Calculated properties

formula & symmetry & theory & result \\
\hline
Mo2STe3 & P-3m1 & PBEsol+DMFT & highest long-lived on-site d-electron moment in the paramagnetic (PM) phase 0.052 Bohr magnetons; max. instantaneous d moment 1.781 Bohr magnetons \\
TaPd3 & Fmmm & PBEsol+DMFT & highest long-lived on-site d-electron moment in the paramagnetic (PM) phase 0.011 Bohr magnetons; max. instantaneous d moment 0.771 Bohr magnetons; quasiparticle mass renormalisation 1.014 \\